Simulation summary

When Si on Al's site in θ-Al2O3 (space group C2/m) (on the Al site with 4 O neighbours at a mean 1.77 Å, net spin 0 μB at charge +1 and 1 μB at charge 0) is calculated with r2SCAN (remark: one charge is never the lowest (negative U); from an extrapolated curve; such values missed their lab check), the reorganisation energy λ for q = 0, starting at the q = +1 equilibrium geometry is 2.58 eV and the electron–phonon coupling strength (Huang–Rhys factor) in charge state 0, from the geometry of charge state +1 is 39.
We ran HSE06 on titanium-site platinum (PtTi) in tetragonal O<sub>3</sub>SrTi (net spin 1 μB at charge +1 and 0 μB at charge 0) (remark: depends on the cell's size; may include a distortion of the host itself; such values missed their lab check) and found that its reorganisation energy λ for q = +1, starting at the q = 0 equilibrium geometry is 0.78 eV, its electron–phonon coupling strength (Huang–Rhys factor) in charge state +1, from the geometry of charge state 0 is 14, its accepting-mode phonon energy ħΩ for charge state +1, along the +1/0 configuration coordinate is 45 meV, its reorganisation energy λ for q = 0, starting at the q = +1 equilibrium geometry is 0.83 eV, its electron–phonon coupling strength (Huang–Rhys factor) in charge state 0, from the geometry of charge state +1 is 14 and its accepting-mode phonon energy ħΩ for charge state 0, along the +1/0 configuration coordinate is 48 meV.
When Fe on Hf's site in HfZrO4 (space group Pc) (net spin 5 μB at charge -1 and 4 μB at charge -2) is calculated with HISS (remark: such values missed their lab check), the reorganisation energy λ for q = -1, starting at the q = -2 equilibrium geometry is 1.09 eV, the electron–phonon coupling strength (Huang–Rhys factor) in charge state -1, from the geometry of charge state -2 is 19, the accepting-mode phonon energy ħΩ for charge state -1, along the -1/-2 configuration coordinate is 50 meV, the reorganisation energy λ for q = -2, starting at the q = -1 equilibrium geometry is 1.09 eV, the electron–phonon coupling strength (Huang–Rhys factor) in charge state -2, from the geometry of charge state -1 is 21 and the accepting-mode phonon energy ħΩ for charge state -2, along the -1/-2 configuration coordinate is 47 meV.
When C on O's site in HfO2 (space group Pca21) (on the O site with 4 Hf neighbours at a mean 2.18 Å, net spin 1 μB at charge -1 and 0 μB at charge -2) is calculated with r2SCAN (remark: such values missed their lab check), the reorganisation energy λ for q = -1, starting at the q = -2 equilibrium geometry is 0.98 eV, the electron–phonon coupling strength (Huang–Rhys factor) in charge state -1, from the geometry of charge state -2 is 30, the accepting-mode phonon energy ħΩ for charge state -1, along the -1/-2 configuration coordinate is 26 meV, the reorganisation energy λ for q = -2, starting at the q = -1 equilibrium geometry is 1.02 eV, the electron–phonon coupling strength (Huang–Rhys factor) in charge state -2, from the geometry of charge state -1 is 31 and the accepting-mode phonon energy ħΩ for charge state -2, along the -1/-2 configuration coordinate is 27 meV.
We ran r2SCAN with HSE06 band edges on Ir on Si's site in zinc-blende GeSi (space group F-43m) (remark: unreliable, as a larger cell changes the relaxation energy greatly) and found that its Franck–Condon shift for electron capture at charge +1 is 0.15 eV and its average vibrational quantum for electron capture by a centre of charge +1 is 28 meV.
When Li on Ga's site next to Mg on Ga's site in wurtzite GaN (space group P63mc) (net spin 1 μB at charge 0 and 2 μB at charge -1, in a metastable form at charge -1) is calculated with r2SCAN (remark: the spin is unsure; such values missed their lab check), the reorganisation energy λ for q = 0, starting at the q = -1 equilibrium geometry is 0.96 eV, the electron–phonon coupling strength (Huang–Rhys factor) in charge state 0, from the geometry of charge state -1 is 35, the accepting-mode phonon energy ħΩ for charge state 0, along the 0/-1 configuration coordinate is 24 meV, the accepting-mode phonon energy ħΩ for charge state -1, along the 0/-1 configuration coordinate is 26 meV and the PL band width W(0 K) for hole capture by the -1 state is 0.41 eV.
We ran DD-r2SCAN on oxygen-site arsenic (AsO) in monoclinic O<sub>2</sub>Zr (on the O site with 3 Zr neighbours at a mean 2.09 Å, net spin 0 μB at charge +7 and 1 μB at charge +6) (remark: it has rearranged away from the named sites; one charge is never the lowest (negative U); an unsure charge correction; such values missed their lab check) and found that its reorganisation energy λ for q = +7, starting at the q = +6 equilibrium geometry is 2.32 eV and its reorganisation energy λ for q = +6, starting at the q = +7 equilibrium geometry is 2.16 eV.
When a vacancy on the oxygen sublattice (VO) in tetragonal O<sub>4</sub>SiZr (space group I4<sub>1</sub>/amd) (net spin 0 μB at charge 0 and 1 μB at charge -1) is calculated with r2SCAN (remark: such values missed their lab check), the reorganisation energy λ for q = 0, starting at the q = -1 equilibrium geometry is 0.72 eV, the electron–phonon coupling strength (Huang–Rhys factor) in charge state 0, from the geometry of charge state -1 is 14, the accepting-mode phonon energy ħΩ for charge state 0, along the 0/-1 configuration coordinate is 38 meV, the accepting-mode phonon energy ħΩ for charge state -1, along the 0/-1 configuration coordinate is 32 meV and the PL band width W(0 K) for hole capture by the -1 state is 0.51 eV.
We ran r2SCAN on silicon-site iron (FeSi) in 3C-CSi (net spin 2 μB at charge +2 and 1 μB at charge +1) (remark: the spin is unsure; one charge would lose its carrier to a band; such values missed their lab check) and found that its reorganisation energy λ for q = +2, starting at the q = +1 equilibrium geometry is 0.16 eV, its electron–phonon coupling strength (Huang–Rhys factor) in charge state +2, from the geometry of charge state +1 is 1.9, its accepting-mode phonon energy ħΩ for charge state +2, along the +2/+1 configuration coordinate is 62 meV, its reorganisation energy λ for q = +1, starting at the q = +2 equilibrium geometry is 0.16 eV, its electron–phonon coupling strength (Huang–Rhys factor) in charge state +1, from the geometry of charge state +2 is 1.9 and its accepting-mode phonon energy ħΩ for charge state +1, along the +2/+1 configuration coordinate is 65 meV.
We ran r2SCAN on a vacancy on the gallium sublattice paired with gallium-site magnesium (VGa–MgGa) in beta-Ga<sub>2</sub>O<sub>3</sub> (space group C2/m) (on the Ga site with 4 O neighbours at a mean 1.84 Å and the Ga site with 6 O neighbours at a mean 2.00 Å, net spin 2 μB at charge -2 and 1 μB at charge -3, in a metastable form at charge -3) (remark: the pair isn't bound at some charges; its two charges lie on unlike sites; such values missed their lab check) and found that its reorganisation energy λ for q = -2, starting at the q = -3 equilibrium geometry is 0.93 eV, its electron–phonon coupling strength (Huang–Rhys factor) in charge state -2, from the geometry of charge state -3 is 22, its accepting-mode phonon energy ħΩ for charge state -2, along the -2/-3 configuration coordinate is 34 meV, its reorganisation energy λ for q = -3, starting at the q = -2 equilibrium geometry is 1.00 eV, its electron–phonon coupling strength (Huang–Rhys factor) in charge state -3, from the geometry of charge state -2 is 22 and its accepting-mode phonon energy ħΩ for charge state -3, along the -2/-3 configuration coordinate is 39 meV.
When hafnium-site titanium (TiHf) in tetragonal HfO<sub>4</sub>Si (space group I4<sub>1</sub>/amd) (net spin 1 μB at charge +1 and 0 μB at charge 0) is calculated with DD-r2SCAN (remark: from an extrapolated curve; such values missed their lab check), the reorganisation energy λ for q = +1, starting at the q = 0 equilibrium geometry is 1.52 eV and the electron–phonon coupling strength (Huang–Rhys factor) in charge state +1, from the geometry of charge state 0 is 40.
When a tellurium substitutional paired with a tellurium substitutional (TeSi–TeSi) in diamond cubic Si (space group Fd-3m) (net spin 0 μB at charge +2 and 1 μB at charge +1) is calculated with DD-r2SCAN (remark: it has rearranged away from the named sites; such values missed their lab check), the reorganisation energy λ for q = +2, starting at the q = +1 equilibrium geometry is 0.04 eV, the electron–phonon coupling strength (Huang–Rhys factor) in charge state +2, from the geometry of charge state +1 is 2.4, the accepting-mode phonon energy ħΩ for charge state +2, along the +2/+1 configuration coordinate is 16 meV, the reorganisation energy λ for q = +1, starting at the q = +2 equilibrium geometry is 0.03 eV, the electron–phonon coupling strength (Huang–Rhys factor) in charge state +1, from the geometry of charge state +2 is 2.2 and the accepting-mode phonon energy ħΩ for charge state +1, along the +2/+1 configuration coordinate is 16 meV.